Calculated properties

orthorhombic ordered CdBr0.5Cl1.5 (space group Fmm2, #42) by SevenNet-l3i5+D3(BJ) (machine-learned potential) => highest zone-center phonon frequency of the computed cell 255.7 cm^-1, mixing enthalpy with respect to P-4m2 CdCl2 and P-4m2 CdBr2 2.261 meV per atom
orthorhombic ordered In0.5Ga0.5As0.5Sb0.5 (space group Pmm2, #25) by revPBE+D3(BJ) => highest zone-center phonon frequency of the computed cell 243.4 cm^-1, mixing enthalpy with respect to P-4m2 In2AsSb and P-4m2 Ga2AsSb 16.64 meV per atom
monoclinic ZnGeO2 (space group Pm, #6) by MACE-MPA-0 (machine-learned potential) => highest zone-center phonon frequency of the computed cell 605.2 cm^-1
orthorhombic ordered Al0.5In0.25Ga0.25Se (space group I222, #23) by PET-OMat-S (machine-learned potential) => highest zone-center phonon frequency of the computed cell 358.5 cm^-1
cubic Sr3AsBr3 (space group Pm-3m, #221) by PBEsol => highest zone-center phonon frequency of the computed cell 150.8 cm^-1, VRH Poisson's ratio 0.243, aggregate compressional wave velocity V_P 3.825 km s⁻¹, v_t (polycrystal) 2.229 km s⁻¹, Debye temperature from elastic constants 227.9 K
ilmenite-type ZnSnO3 (space group R-3) by PBEsol => highest zone-center phonon frequency of the computed cell 605.7 cm^-1
W3Se4S2, two-dimensional crystal by PET-OMat-S (machine-learned potential) => highest zone-center phonon frequency of the computed cell 385.8 cm^-1
MoO3 (space group Pm-3m) by PBEsol => highest zone-center phonon frequency of the computed cell 974.2 cm^-1
Al6AsP2Sb3 (space group Cm) by r2SCAN => highest zone-center phonon frequency of the computed cell 409.3 cm^-1, mixing enthalpy with respect to R3m Al2AsSb and R3m Al2PSb -0.358 meV per atom
cubic ordered Mg0.25Zn0.75O (space group Pm-3m, #221) by PBE => highest zone-center phonon frequency of the computed cell 457.4 cm^-1, mixing enthalpy with respect to Fm-3m MgO and Fm-3m ZnO -4.133 meV per atom
tetragonal RuSnSr2O6 (space group I4/m, #87) by SevenNet-0 (machine-learned potential) (remark: not the ground state) => highest zone-center phonon frequency of the computed cell 707.3 cm^-1
Si2CO2 (space group I-4m2) by PBE+D3(BJ) => highest zone-center phonon frequency of the computed cell 954.6 cm^-1
monoclinic PbSnPCl (space group P2/m, #10) by LDA => highest zone-center phonon frequency of the computed cell 266.5 cm^-1
KCl by PBEsol => highest zone-center phonon frequency of the computed cell 148.9 cm^-1
triclinic ordered Al0.5Ga0.5B5N5As (space group P1, #1) by PBE+D3(BJ) (remark: doubtful: it relaxed to a cell whose proportions differ from the given one's by over 8%) => highest zone-center phonon frequency of the computed cell 1395 cm^-1, mixing enthalpy with respect to Cm AlB5N5As and Cm GaB5N5As -4.859 meV per atom
monoclinic SnMgO3 (space group C2/m, #12) by PBE => highest zone-center phonon frequency of the computed cell 657.6 cm^-1